r²SCAN+rVV10 gives the reaction Si-C + CH3OH → Si-OCH3 + H-C of one molecule with one Si-C bond in hydrogen-free a-SiOC containing 9 at.% carbon (Si42C10O64 cell) (at one 1.97 Å bond picked for a low product, with the attacked Si bonded to 3 O and 1 C, and the leaving C to 4 Si at angles of 100°, 110° and 111° to the bond, at the transition state) (remark: the glass is a bond-switching model; other bonds change too; the highest of 3 saddles; the H passes by way of another atom; a higher saddle may lie on the way) an imaginary vibrational frequency with the remaining glass atoms frozen of 74 1/cm, a Si···C separation of the attacked centre and the leaving atom of 2.19 angstrom, an interatomic distance from the attacked Si center to the O of the reacting molecule of 1.82 angstrom, a d(O_molecule–H_transferred) of 1.45 angstrom and a leaving C–transferred H separation of 3.07 angstrom.
r²SCAN+rVV10 gives the reaction Zn-O + NH3 → Zn-NH2 + H-O of one molecule with one Zn-O bond in InGaZnO4 in the amorphous state (at one 1.97 Å bond picked as typical, with the attacked Zn bonded to 5 O, and the leaving O to 1 Zn and 3 In at angles of 92°, 115° and 139° to the bond, at the transition state) (remark: a learned potential made the glass; other bonds change too; the attacked bond doesn't fully break) an imaginary vibrational frequency with the remaining glass atoms frozen of 222 1/cm, a Zn···O separation of the attacked centre and the leaving atom of 2.44 angstrom, an interatomic distance from the attacked Zn center to the N of the reacting molecule of 2.13 angstrom, a d(N_molecule–H_transferred) of 2.01 angstrom and a leaving O–transferred H separation of 0.97 angstrom.
r²SCAN+rVV10 predicts that the reaction Nb-O + H2S → Nb-SH + H-O of one molecule with one Nb-O bond in Nb2O5 in the amorphous state (transition state for one 2.01 Å Nb–O bond chosen for a low TS energy, attacked Nb bonded to 5 O, leaving O bonded to 2 Nb with a bond angle of 151°) (remark: a learned potential made the glass; other bonds change too; the attacked bond doesn't fully break) has an imaginary vibrational frequency with the remaining glass atoms frozen of 751 1/cm, a Nb···O separation of the attacked centre and the leaving atom of 2.11 angstrom, an interatomic distance from the attacked Nb center to the S of the reacting molecule of 3.01 angstrom, a d(S_molecule–H_transferred) of 1.52 angstrom and a leaving O–transferred H separation of 1.36 angstrom.
r²SCAN+rVV10 gives the reaction Ti-O + H2 → Ti-H + H-O of one molecule with one Ti-O bond in SrTiO3 in the amorphous state (at one 1.8 Å bond picked as typical, with the attacked Ti bonded to 4 O, and the leaving O to 1 Ti and 4 Sr at angles of 83°, 86°, 106° and 120° to the bond, at the transition state) (remark: a learned potential made the glass; other bonds change too; reducing the cations instead may be far more favourable; the attacked bond doesn't fully break) an imaginary vibrational frequency with the remaining glass atoms frozen of 870 1/cm, a Ti···O separation of the attacked centre and the leaving atom of 1.94 angstrom, a distance from the molecule-derived attacking H to the attacked Ti site of 2.18 angstrom, a distance of the transferred hydrogen from the incoming molecule's attacking hydrogen of 1.08 angstrom and a leaving O–transferred H separation of 1.18 angstrom.
r²SCAN+rVV10 gives the reaction Si-H + HBr → Si-Br + H2 of one molecule with one Si-H bond in hydrogenated amorphous silicon, with 10% H (modelled as H12Si108) (at one 1.5 Å bond picked for a low product, with the attacked Si bonded to 1 H and 3 Si, and the leaving H to 1 Si, at the transition state) (remark: a learned potential made the glass) an imaginary vibrational frequency with the remaining glass atoms frozen of 483 1/cm, a Si···H separation of the attacked centre and the leaving atom of 1.79 angstrom, an interatomic distance from the attacked Si center to the Br of the reacting molecule of 3.20 angstrom, a d(Br_molecule–H_transferred) of 1.92 angstrom and a separation between the leaving and transferred hydrogen atoms of 0.85 angstrom.
r²SCAN+rVV10 gives the reaction B-N + H2 → B-H + H-N of one molecule with one B-N bond in sp²-bonded amorphous BN (at one 1.51 Å bond picked for a low transition state and for a low product, with the attacked B bonded to 3 N, and the leaving N to 3 B at angles of 105° and 135° to the bond, at the transition state) (remark: the glass is a bond-switching model) an imaginary vibrational frequency with the remaining glass atoms frozen of 809 1/cm, a B···N separation of the attacked centre and the leaving atom of 1.99 angstrom, a distance from the molecule-derived attacking H to the attacked B site of 1.36 angstrom, a distance of the transferred hydrogen from the incoming molecule's attacking hydrogen of 0.91 angstrom and a leaving N–transferred H separation of 1.56 angstrom.
r²SCAN+rVV10 gives the reaction Si-O + H2S → Si-SH + H-O of one molecule with one Si-O bond in La2Si2O7 in the amorphous state (at one 1.61 Å bond picked for a low transition state, with the attacked Si bonded to 4 O, and the leaving O to 1 Si and 2 La at angles of 99° and 109° to the bond, at the transition state) (remark: a learned potential made the glass; other bonds change too; the attacked bond doesn't fully break) an imaginary vibrational frequency with the remaining glass atoms frozen of 1002 1/cm, a Si···O separation of the attacked centre and the leaving atom of 1.64 angstrom, an interatomic distance from the attacked Si center to the S of the reacting molecule of 2.81 angstrom, a d(S_molecule–H_transferred) of 1.61 angstrom and a leaving O–transferred H separation of 1.33 angstrom.
r²SCAN+rVV10 predicts that the reaction Si-C + H2S → Si-SH + H-C of one molecule with one Si-C bond in organosilicate glass (SiCOH) with CH2 as a quarter of its bridges (modelled as Si32C16O48H32) (at one 1.86 Å bond picked as typical, with the attacked Si bonded to 2 O and 2 C, and the leaving C to 2 H and 2 Si at angles of 107°, 110° and 115° to the bond, at the transition state) (remark: the glass is a bond-switching model) has an imaginary vibrational frequency with the remaining glass atoms frozen of 470 1/cm, a Si···C separation of the attacked centre and the leaving atom of 2.36 angstrom, an interatomic distance from the attacked Si center to the S of the reacting molecule of 2.84 angstrom, a d(S_molecule–H_transferred) of 1.92 angstrom and a leaving C–transferred H separation of 1.21 angstrom.
r²SCAN+rVV10 predicts that the reaction C=C + NH3 → C(NH2)-CH of one molecule with one C=C bond in hydrogenated amorphous carbon (a-C:H) with 36% H (modelled as C96H54) (at one 1.36 Å bond picked for a low transition state, with the attacked C bonded to 3 C, and the double bond's other C to 3 C at angles of 117° and 124° to the bond, at the transition state) (remark: the glass is a bond-switching model) has an imaginary vibrational frequency with the remaining glass atoms frozen of 1408 1/cm, a distance from the attacked C to the double bond's other C of 1.55 Å, an interatomic distance from the attacked C center to the N of the reacting molecule of 1.53 angstrom, a d(N_molecule–H_transferred) of 1.20 angstrom and a distance from the double bond's other C to the transferred H of 1.61 Å.
r²SCAN+rVV10 predicts that the reaction Ta-N + H2 → Ta-H + H-N of one molecule with one Ta-N bond in Ta3N5 in the amorphous state (TS for attack on Ta at one typical site: 2.18 Å bond, Ta with 6 N neighbors, leaving N with 3 Ta neighbors, angles to the bond 92° and 95°) (remark: a learned potential made the glass; the attacked bond doesn't fully break) has an imaginary vibrational frequency with the remaining glass atoms frozen of 975 1/cm, a Ta···N separation of the attacked centre and the leaving atom of 2.23 angstrom, a distance from the molecule-derived attacking H to the attacked Ta site of 2.05 angstrom, a distance of the transferred hydrogen from the incoming molecule's attacking hydrogen of 0.95 angstrom and a leaving N–transferred H separation of 1.39 angstrom.
r²SCAN+rVV10 gives the reaction Si-H + H2 → Si-H + H2 of one molecule with one Si-H bond in hydrogenated amorphous silicon carbon nitride (SiCN:H) with 21 at.% H (model composition Si46N32C26H28) (at one 1.49 Å bond picked as typical, with the attacked Si bonded to 1 H, 2 N and 1 C, and the leaving H to 1 Si, at the transition state) (remark: the glass is a bond-switching model; other bonds change too) an imaginary vibrational frequency with the remaining glass atoms frozen of 1318 1/cm, a Si···H separation of the attacked centre and the leaving atom of 1.81 angstrom, a distance from the molecule-derived attacking H to the attacked Si site of 1.69 angstrom, a distance of the transferred hydrogen from the incoming molecule's attacking hydrogen of 1.13 angstrom and a separation between the leaving and transferred hydrogen atoms of 0.99 angstrom.
r²SCAN+rVV10 predicts that the reaction Hf-O + NH3 → Hf-NH2 + H-O of one molecule with one Hf-O bond in Hf2Si2O5N2 in the amorphous state (at the saddle point, site: 1.96 Å Hf–O bond selected for low product energy, Hf coordinated by 6 O, leaving O by 2 Hf, angle to the bond 147°) (remark: a learned potential made the glass; other bonds change too; the attacked bond doesn't fully break) has an imaginary vibrational frequency with the remaining glass atoms frozen of 824 1/cm, a Hf···O separation of the attacked centre and the leaving atom of 2.04 angstrom, an interatomic distance from the attacked Hf center to the N of the reacting molecule of 2.50 angstrom, a d(N_molecule–H_transferred) of 1.36 angstrom and a leaving O–transferred H separation of 1.18 angstrom.